When an H atom (neighbours Ga at 1.56 Å (which has 3 O); nearest O at 2.81 and 2.81 Å) at interstitial H (charge -1; as H on metal; nearest metals Ga at 1.6 Å, Zn at 3.1 Å, Zn at 3.2 Å, Ga at 3.2 Å and Zn at 3.3 Å) in amorphous InGaZnO4 of low density (5.24 g/cm³) is calculated with LAK on r2SCAN geometries (remark: such values missed their lab check, which had only other elements; a learned potential made the glass; usually not the lowest form at this charge), the electric quadrupole coupling constant C_Q of the ²H nucleus is 0.078 MHz and the electric field gradient asymmetry parameter is 0.03.